CdSnSbBi (Pmm2), -1% biaxial strain in the (100) plane; DFT-LDA; N(E) within ~0.2 eV of E$_{F}$ 0.464 states/eV per atom; average Fermi velocity 6.915 10⁵ m/s
rock-salt scandium nitride, in the unit cell of HfN; PET-OMat-S (machine-learned potential); Voigt–Reuss–Hill shear modulus 148.2 GPa; Hill Young's modulus E$_{H}$ 352.1 GPa; c$_{11}$ 360.9 GPa; c$_{12}$ 101.3 GPa; c$_{44}$ 162.0 GPa; Poisson's ratio (Voigt–Reuss–Hill average) 0.188
Sn$_{3}$HfO$_{8}$ (Fmm2, no. 42), under 3 GPa; SCAN; calculated lowest direct bandgap 3.344 eV
ReSnSe$_{2}$Te$_{2}$ (Pm, no. 6); r2SCAN meta-GGA; N(E) within ~0.2 eV of E$_{F}$ 0.442 states/eV per atom
GeBi2Se2Te2 (Imm2); r2SCAN meta-GGA; mean atomic volume 32.1 Å^3/atom
H2PtO2 (P-3m1); DFT-LDA; mean atomic volume 8.1 Å^3/atom
Ti$_{7}$C$_{2}$N$_{5}$ (C2/m, no. 12), C2/m-ordered, unlike-pair fraction 52%; DFT (PBEsol); formation energy per atom -1.65 eV/atom
Ni$_{2}$Ti$_{2}$GeSi$_{3}$ (Pm, no. 6); SevenNet-l3i5 (machine-learned potential) (remark: doubtful: it relaxed to a cell whose proportions differ from the given one's by over 8%); formation energy per atom -0.45 eV/atom